We ran r2SCAN+rVV10 on a surface O atom (bonded to 2 Hf, and to Cl of the adsorbate; 0.2 Å below the adsorbate-free surface's top heavy atom) beside reacted ClF3 (split into ClF2 (on O) and F (on Hf)) on fluorine-terminated m-HfO2(001) with a bridging F density of 7.6 nm⁻² (at a coverage of 0.95/nm²) (remark: one of several forms of this termination; the surface is metastable, as it has a lower form; other products may be lower) and found that its shortest bond length O-Hf is 2.07 Å, its longest bond length O-Hf is 2.08 Å and its bond length O-Cl (to the adsorbate) is 1.85 Å. When gaseous CoCp(chd) (name: (1,3-cyclohexadiene)(cyclopentadienyl)cobalt) is calculated with PBE0-D3(BJ)//ωB97X-D3(BJ) (remark: not checked against measurements; the double hybrid and the other functionals disagree), the vertical ionization energy is 6.54 eV, the adiabatic ionization energy is 6.19 eV, the adiabatic electron affinity is 0.07 eV and the anion vertical detachment energy is 0.41 eV. We ran finite-field PBEsol on those unreacted Si-H bonds that were held in place (9 per cell) around the step B2H6(g) → BH3* + BH3(g) (at two bonded surface atoms (bare Ge and bare Ge)) on otherwise H-covered Si(110) (1.3 nm² cell) (remark: not checked against measurements; the product may have lower forms; each bond is taken as a local mode) and found that its summed infrared intensity of their stretches (after the step, field normal to the surface) is 54 km/mol. When the reaction O(surface) + H2S(g) → S(surface) + H2O(g) on initially bare α-MoO3(010), after replacing 7.0 O per nm² by S (surface area of 1.29 nm² per cell) is calculated with (RPA+rSE)@PBEsol//r2SCAN+rVV10 (remark: not checked against measurements; rSE may overbind here; the slab may be too thin), the mean reaction energy (from zero up to this coverage) is 0.00 eV. When a N interstitial (N_i) in baddeleyite (ZrO2) (overall spin moment 1 μB when the defect charge is 0, 0 μB when it is -1, metastable arrangement when it is 0) is calculated with hybrid DFT (HSE06) (remark: one charge is never the lowest (negative U); such values missed their lab check), the relaxation energy (charge 0, from the geometry of charge -1) is 1.51 eV, the Huang Rhys factor (charge 0, from the geometry of charge -1) is 43, the effective phonon energy (charge 0, along the 0/-1 configuration coordinate) is 31 meV, the relaxation energy (charge -1, from the geometry of charge 0) is 1.53 eV, the Huang Rhys factor (charge -1, from the geometry of charge 0) is 36 and the effective phonon energy (charge -1, along the 0/-1 configuration coordinate) is 39 meV. When Re replacing Ti (ReTi) in Ti3SiC2 (P6_3/mmc) (most stable of the symmetry-inequivalent sites) is calculated with DFT (r2SCAN), the Bader charge of Re is 0.46 e, the magnetic moment of Re is 0 μB, the relaxation volume is -3.9 Å³, the shortest Re-C distance is 2.10 Å and the shortest Re-Si distance is 2.62 Å. We ran ωB97M-V/SMD//B3LYP-D4 on the wet-etch step in which HCl in water breaks the Al-Sb bond of the AlSb cluster model AlCl2(H2O)-SbH2 (adduct-free direct pathway, 1 M etchant as a preformed complex, 3 added explicit waters) (remark: this method missed its lab check; includes the metal's uptake of water; the metal may hold too few waters) and found that its electronic energy of the reactant complex relative to the separated reactants is -54.2 kJ/mol, its electronic energy of the first transition state relative to the separated reactants (H transfer) is 2.8 kJ/mol, its electronic energy of the intermediate relative to the separated reactants (with the bond whole and no new group other than water on the metal) is -122.0 kJ/mol, its electronic energy of the second transition state relative to the separated reactants (Al-Cl forms and Al-Sb breaks) is -65.0 kJ/mol and its electronic energy of the product complex relative to the separated reactants is -129.2 kJ/mol. When Pd replacing W (PdW) in 2H-WS2 (P6_3/mmc) is calculated with DD-RSH-CAM (remark: unreliable, as a larger cell changes the relaxation energy greatly), the relaxation energy (electron capture at charge 0) is 0.15 eV.